Computed values

| formula | symmetry | method | bulk modulus B [GPa] |
|---|---|---|---|
| tetragonal V-Pd compound V3Pd2 | I4/mmm | PET-OMat-S (machine-learned potential) | 171 |
| cubic Sc-Hf-Ir-Ag compound ScHfIrAg | F-43m | PBEsol | 156 |
| cubic Au-Cu-In compound AuCu4In | F-43m | PET-OMat-S (machine-learned potential) | 112 |
| PdPtAs4 | P21/c | PET-OMAD-S (machine-learned potential) | 130 |
| tetragonal V-Nb-Rh compound VNb2Rh3 | P4/mmm | SevenNet-l3i5 (machine-learned potential) | 229 |
| cubic ordered InSb0.25As0.75 | Pm-3m | LDA | 71 |
| tetragonal Ge1 Pb1 Si2 Sn4 | I-4 | PET-OMat-S (machine-learned potential) | 43 |
| TaFeCoPb | F-43m | HSE06 | 119 |
| monoclinic Br4 Ca1 I2 Th1 | C2 | PET-MAD-S 1.6+D3(BJ) (machine-learned potential) | 13 |
| monoclinic Nb1 O7 Si2 Zr1 | C2 | CHGNet 0.3.0 (machine-learned potential) | 116 |
| tetragonal ordered AlP0.8Sb0.2 | I-4m2 | PBEsol | 79 |
| SrCa2Ga4 | Immm | PET-OMAD-S (machine-learned potential) | 35 |
| BaSbO3 | R-3 | MACE-MPA-0 (machine-learned potential) | 113 |
| trigonal PtAs (platinum arsenide) | P-3m1 | PET-OMat-S (machine-learned potential) | 117 |
| orthorhombic Nb-Pt compound Nb2Pt3 | Immm | MACE-MPA-0 (machine-learned potential) | 219 |
| AuAgCl6 | P312 | PBEsol | 33 |
| monoclinic Ge2 O12 Y5 | C2/m | MACE-MPA-0 (machine-learned potential) | 148 |
| cubic Ti-Ir-Rh compound TiIr6Rh | Fm-3m | PET-OMat-S (machine-learned potential) | 299 |
| tetragonal Ga2 Ge1 Se1 | I-42d | PBEsol | 57 |
| rhombohedral MgLu2IrO6 (magnesium lutetium iridium oxide) | R-3 | PBEsol | 121 |
| tetragonal cadmium thiogallate (CdGa2S4) | P-42m | N12 | 49 |
| Zr2TiCo6Sn3 | Immm | PBEsol | 177 |
| cubic Hf-Au-Mg compound HfAuMg2 | F-43m | vdW-DF3-opt2 | 91 |
| orthorhombic ordered Ba0.5Sr0.5Zn2 | Imm2 | PBEsol | 37 |